Calculated properties

When RuBaKO$_{4}$ in Cmcm is calculated with r²SCAN, the computed band gap is 0.3 eV.
When Si$_{2}$N$_{2}$H$_{6}$Cl$_{10}$ in P1 is calculated with r2SCAN+D4, the computed band gap is 3.9 eV.
Experimentally, AgBiTe2 (rocksalt (B1), Fm-3m) has a band gap of 0.3 eV. We ran HSE06 on silver bismuth telluride (AgBiTe$_{2}$) in R-3m and found that its computed band gap is 0.3 eV.
We ran HSE06 on BiLi$_{5}$S$_{4}$ in R-3m and found that its computed band gap is 2.1 eV.
We ran r2SCAN+rVV10 on HgAu2Se2 in P21/m and found that its computed band gap is 1.5 eV.
We ran HSE06 on Be$_{2}$CaAsP in Pnma and found that its computed band gap is 1.1 eV.
When Ba4Zr5O8N4 in I4/mmm is calculated with HSE06, the computed band gap is 2.2 eV.
We ran HSE06 on FeNiO$_{2}$F in P-1 and found that its computed band gap is 3.0 eV.
We ran r2SCAN+D4 on selenium oxybromide (SeOBr$_{2}$) in Cm and found that its computed band gap is 2.4 eV.
When YCo2In in Pmma (no spin) is calculated with r²SCAN, the computed band gap is 0.0 eV.
We ran r²SCAN on Cs2PdIrO4 in C2/m and found that its computed band gap is 0.7 eV.
When MnLiH$_{3}$ in R3c is calculated with HSE06, the computed band gap is 3.2 eV.